crystal & space group & case & method & remark & result \\
\hline
orthorhombic Pd$_{4}$MoNb & Pmmm & (110) surface, 9.0 Å film & MS0 & doubtful: it includes the strain energy of another functional's geometry & E$_{surf}$ 2.0 J m-2 \\
tetragonal GaIr$_{2}$YSi & P4/nmm & (100) surface, 6.1 Å film & r²SCAN & - & calculated E$_{gap}$ 0.0 eV \\
TaMoS3Te & Pm & neutral Ta vacancy (4-fold site), 24-atom cell & r2SCAN+rVV10 & - & mean density of states in a window of roughly ±0.4 eV centred on E$_{F}$ 0.227 states/eV per atom \\
trigonal In$_{3}$AuCo & P3m1 & (11$\bar{2}$0) surface, 6.7 Å film & HSE & - & WF 4.3 eV \\
orthorhombic Pb$_{5}$S$_{2}$SeTe$_{2}$ & Imm2 & (010) surface, 9.3 Å film & GGA-PBEsol & - & ionization energy 4.5 eV \\
triclinic InLiF$_{3}$ & P$\bar{1}$ & (001) surface, 13.2 Å film & GGA-PBEsol & - & mean nearest-neighbor separation 1.946 angstrom; film thickness t from the outermost nuclear positions 12.32 angstrom; shortest interatomic distance d$_{min}$ 1.854 angstrom \\
monoclinic In$_{2}$Au$_{3}$Pd$_{4}$ & C2/m & - & OFR2 & - & mean density of states in a window of roughly ±0.2 eV centred on E$_{F}$ 0.324 states/eV per atom \\
AuKCl2(11-20) surface & P63/mmc, hexagonal & film 7.4 angstroms in thickness & GGA-PBEsol & - & ionization energy 5.8 eV \\
tetragonal AuNb$_{3}$ & P4/mmm & Ag on the Au site (Ag$_{Au}$), 1 in 8 & MACE-MPA-0 (machine-learned potential) & - & substitution energy 0.9 eV \\
orthorhombic Zn$_{4}$Ag$_{3}$MgBa$_{2}$ & C222 & Ga on the Zn site (Ga$_{Zn}$) (site 1 of 3), 1 in 12 & GGA-PBEsol & - & mean density of states in a window of roughly ±0.4 eV centred on E$_{F}$ 0.577 states/eV per atom \\
monoclinic Cu$_{2}$Ag$_{3}$La$_{2}$ & C2/m & neutral La-site vacancy (V$_{La}$), 28-atom cell & HSE & - & mean density of states in a window of roughly ±0.4 eV centred on E$_{F}$ 0.465 states/eV per atom \\
monoclinic ZrHfSi$_{4}$C$_{6}$ & Cm & - & MACE-MPA-0 (machine-learned potential) & - & enthalpy of formation 0.0 eV per atom \\
tetragonal CuAuNi$_{2}$N & P4/mmm & - & GGA-PBEsol & - & calculated E$_{gap}$ 0.0 eV \\
rhombohedral Ga$_{5}$N$_{3}$P$_{2}$ & R3m & neutral P-on-Ga antisite (P$_{Ga}$) (site 3 of 5), 30-atom cell, from the pure elements & DFT-LDA & doubtful: it includes the strain energy of another functional's geometry & E$_{f}$ 1.3 eV \\
orthorhombic BiZrHf & Pnma & - & r²SCAN & - & enthalpy of formation -0.3 eV per atom \\
tetragonal Ag$_{2}$Au$_{2}$ZrScMg$_{2}$ & P$\bar{4}$m2 & Na on the Zr site (Na$_{Zr}$), 1 in 4 & PET-OMat-S (machine-learned potential) & - & substitution energy 0.6 eV \\